First-principles data

compound & system & theory & remark & result \\
\hline
amorphous SiO2 with 4.1×10¹⁴ F atoms/cm² & ligand transfer F* + HBr → Br* + HF, which hands Br to a top Si atom (originally bonded to 3 O and 1 F), 1.45 nm² cell & r2SCAN+rVV10 & one patch of a glass that a learned potential made; the surface is metastable, as it has a lower form & net Bader charge on the reacting Si atom at the saddle point 3.27 e; net Bader charge on the reacting F atom at the saddle point -0.78 e; net Bader charge on the reacting H atom at the saddle point 0.61 e; net Bader charge on the reacting Br atom at the saddle point -0.57 e \\
β-Si3N4(0001) facet functionalized with F at 6.0/nm² and NH at 6.0/nm² & etch step (*N)2(*NH)SiF + Cl(g) → (*N)2SiClF + *NH• (Cl• breaking the Si-N back bond (to *NH), from the Si side), 1.50 nm² cell & r2SCAN+rVV10 & the saddle covers only a later part of the step; the saddle may be that of another motion & net Bader charge on the reacting Si atom at the saddle point 3.05 e; net Bader charge on the reacting N atom at the saddle point -1.17 e; net Bader charge on the reacting Cl atom at the saddle point -0.77 e \\